Computed values

Cl incorporated on the Te sublattice in α-GeTe (with the pure elements as reservoirs) was studied in r2SCAN+rVV10 with HSE06 band edges (remark: not checked against measurements), where its defect formation enthalpy with the Fermi energy at midgap equals -0.24 eV and its stable charge state q at midgap EF equals 1 e.
Fe incorporated on the In sublattice in monoclinic ordered In0.125Al0.875N in Cm, monoclinic (an ordered alloy, with the pure elements as reservoirs) was studied in r2SCAN with HSE06 band edges (remark: not checked against measurements), where its defect formation enthalpy with the Fermi energy at midgap equals -0.21 eV and its stable charge state q at midgap EF equals 0.00 e.